Q: What does HSE06 on r²SCAN geometries give for selenium-doped InP (F-43m) with a dopant concentration of 7.3×10²⁰ atoms/cm³ (3.7% of the phosphorus replaced) (periodic array of neutral dopants, at the undoped r2SCAN+rVV10 lattice, no spin-orbit coupling) (remark: not checked against measurements)?
A: The number of free electrons per dopant is 1 and the calculated band gap of the undoped host is 1.401 eV.

Q: What does LAK on r²SCAN geometries give for phosphorus-doped SiGe (F-43m) with a dopant concentration of 7.3×10²⁰ atoms/cm³ (3.12% of the silicon replaced) (ordered alloy, periodic array of neutral dopants, at the undoped r2SCAN lattice, no spin-orbit coupling) (remark: not checked against measurements)?
A: The number of free electrons per dopant is 1.

Task: estimate the HSE06 on r²SCAN geometries result for the P-4m2 phase of Si₃Ge in which arsenic substitutes for 12.5% of the germanium atoms (1.5×10²¹ dopants per cm³) (ordered alloy, periodic array of neutral dopants, at the undoped r2SCAN lattice, no spin-orbit coupling) (remark: not checked against measurements).
Answer: number of free electrons per dopant 1 and calculated band gap of the undoped host 0.905 eV

Q: What does r²SCAN give for P6_3mc ZnO with a substitutional Nb_Zn concentration of 8.8×10²⁰ cm⁻³ (2.08% of Zn sites) (periodic array of neutral dopants, at the undoped r2SCAN lattice, site symmetry m, no spin-orbit coupling) (remark: not checked against measurements; another form is close in energy, and other methods may prefer it; one dopant per cell can't show mixed charge states)?
A: The number of free electrons per dopant is 2.

Q: What does HSE06 on r²SCAN geometries give for Te-doped 3C-SiC (F-43m) with 3.7% of the Si sites substituted (1.8×10²¹ cm⁻³) (periodic array of neutral dopants, at the undoped r2SCAN lattice, site symmetry -43m, no spin-orbit coupling) (remark: not checked against measurements; another form is close in energy, and other methods may prefer it)?
A: The number of free electrons per dopant is 2.

Q: What does r²SCAN give for 4H-SiC (P63mc) with Bi on 2.78% of the C sites (1.3×10²¹ cm⁻³) (periodic array of neutral dopants, site beside 4 Si (hexagonal), at the undoped r2SCAN lattice, site symmetry 3m, no spin-orbit coupling) (remark: not checked against measurements; another form is close in energy, and other methods may prefer it; one dopant per cell can't show mixed charge states)?
A: The number of free electrons per dopant is 1.

Task: estimate the r²SCAN result for heavily doped InGaZnO₄ (R3m) in which 1.4×10²¹ germanium atoms per cm³ replace 11.1% of the indium atoms (crystal with Ga and Zn in separate layers, periodic array of neutral dopants, at the undoped r2SCAN lattice, no spin-orbit coupling) (remark: not checked against measurements).
Answer: number of free electrons per dopant 1

Task: estimate the TASK on r²SCAN geometries result for P-doped 3C-SiC (F-43m) with 3.7% of the C sites substituted (1.8×10²¹ cm⁻³) (periodic array of neutral dopants, at the undoped r2SCAN lattice, no spin-orbit coupling) (remark: not checked against measurements).
Answer: number of free electrons per dopant 1

Task: estimate the r²SCAN result for Si₃Ge:P (space group P-4m2, 4.17% of Si sites, [P] = 1.5×10²¹ cm⁻³) (ordered alloy, periodic array of neutral dopants, site beside 4 Si, at the undoped r2SCAN lattice, site symmetry -42m, no spin-orbit coupling) (remark: not checked against measurements; another form is close in energy, and other methods may prefer it).
Answer: number of free electrons per dopant 1

Task: estimate the HSE06 on r²SCAN geometries result for ZnO (P63mc) with H on 2.78% of the O sites (1.2×10²¹ cm⁻³) (periodic array of neutral dopants, at the undoped r2SCAN lattice, site symmetry 3m, no spin-orbit coupling) (remark: not checked against measurements; another form is close in energy, and other methods may prefer it).
Answer: number of free electrons per dopant 1

Q: What does TASK on r²SCAN geometries give for As-doped 3C-SiC (F-43m) with 6.25% of the C sites substituted (3.0×10²¹ cm⁻³) (periodic array of neutral dopants, at the undoped r2SCAN lattice, no spin-orbit coupling) (remark: not checked against measurements)?
A: The number of free electrons per dopant is 1.

Q: What does LAK on r²SCAN geometries give for Hf-doped In₂O₃ (Ia-3, 6.25% of In sites substituted, 1.9×10²¹ cm⁻³) (periodic array of neutral dopants, site beside 6 O, at the undoped r2SCAN lattice, site symmetry 2, no spin-orbit coupling) (remark: not checked against measurements; another form is close in energy, and other methods may prefer it)?
A: The number of free electrons per dopant is 1.

Q: What does TASK on r²SCAN geometries give for silicon-doped InAs (F-43m) with a dopant concentration of 5.6×10²⁰ atoms/cm³ (3.12% of the indium replaced) (periodic array of neutral dopants, at the undoped r2SCAN+rVV10 lattice, no spin-orbit coupling) (remark: not checked against measurements)?
A: The number of free electrons per dopant is 1.

Q: What does LAK on r²SCAN geometries give for C2/m β-Ga₂O₃ with 2.5% Ti substitution on the Ga sublattice (9.5×10²⁰ dopants/cm³) (periodic array of neutral dopants, site beside 6 O, at the undoped r2SCAN lattice, no spin-orbit coupling) (remark: not checked against measurements; one dopant per cell can't show mixed charge states; dopant states pin the Fermi level, so the carrier count is an estimate)?
A: The number of free electrons per dopant is 0.03.

Q: What does TASK on r²SCAN geometries give for Te-doped Si (Fd-3m, 3.9×10²⁰ cm⁻³, 0.781 at.% substitutional Te) (periodic array of neutral dopants, at the undoped r2SCAN lattice, no spin-orbit coupling) (remark: not checked against measurements)?
A: The number of free electrons per dopant is 2.

Q: What does TASK on r²SCAN geometries give for InAs (F-43m) with Ge on 6.25% of the In sites (1.1×10²¹ cm⁻³) (periodic array of neutral dopants, at the undoped r2SCAN+rVV10 lattice, no spin-orbit coupling) (remark: not checked against measurements)?
A: The number of free electrons per dopant is 1.

Task: estimate the LAK on r²SCAN geometries result for P-substituted 4H-SiC (P63mc, 2.08% of Si atoms replaced, dopant density 1.0×10²¹ cm⁻³) (periodic array of neutral dopants, site beside 4 C (quasi-cubic), at the undoped r2SCAN lattice, site symmetry 3m, no spin-orbit coupling) (remark: not checked against measurements; another form is close in energy, and other methods may prefer it).
Answer: number of free electrons per dopant 1

Q: What does TASK on r²SCAN geometries give for tin-doped GaAs (F-43m) with a dopant concentration of 8.1×10²⁰ atoms/cm³ (3.7% of the gallium replaced) (periodic array of neutral dopants, at the undoped r2SCAN lattice, no spin-orbit coupling) (remark: not checked against measurements)?
A: The number of free electrons per dopant is 1.

Task: estimate the LAK on r²SCAN geometries result for InGaZnO4 (R3m) with Zr on 25% of the Ga sites (3.1×10²¹ cm⁻³) (crystal with Ga and Zn in separate layers, periodic array of neutral dopants, at the undoped r2SCAN lattice, no spin-orbit coupling) (remark: not checked against measurements).
Answer: number of free electrons per dopant 1

Q: What does TASK on r²SCAN geometries give for P-doped 3C-SiC (F-43m) with 3.7% of the Si sites substituted (1.8×10²¹ cm⁻³) (periodic array of neutral dopants, at the undoped r2SCAN lattice, no spin-orbit coupling) (remark: not checked against measurements)?
A: The number of free electrons per dopant is 1.

Q: What does HSE06 on r²SCAN geometries give for As-doped 3C-SiC (F-43m) with 6.25% of the Si sites substituted (3.0×10²¹ cm⁻³) (periodic array of neutral dopants, at the undoped r2SCAN lattice, no spin-orbit coupling) (remark: not checked against measurements)?
A: The number of free electrons per dopant is 1 and the calculated band gap of the undoped host is 2.223 eV.

Q: What does LAK on r²SCAN geometries give for bismuth-doped SiGe (F-43m) with a dopant concentration of 3.7×10²⁰ atoms/cm³ (1.56% of the silicon replaced) (ordered alloy, periodic array of neutral dopants, at the undoped r2SCAN lattice, no spin-orbit coupling) (remark: not checked against measurements)?
A: The number of free electrons per dopant is 1.

Task: estimate the TASK on r²SCAN geometries result for InGaZnO₄ (R3m) doped with tin to 4.9×10²⁰ atoms/cm³ (4% of the gallium sites) (crystal with Ga and Zn in separate layers, periodic array of neutral dopants, at the undoped r2SCAN lattice, no spin-orbit coupling) (remark: not checked against measurements).
Answer: number of free electrons per dopant 1

Q: What does TASK on r²SCAN geometries give for P6_3mc GaN with a substitutional Sn_Ga concentration of 9.2×10²⁰ cm⁻³ (2.08% of Ga sites) (periodic array of neutral dopants, at the undoped r2SCAN lattice, no spin-orbit coupling) (remark: not checked against measurements)?
A: The number of free electrons per dopant is 1.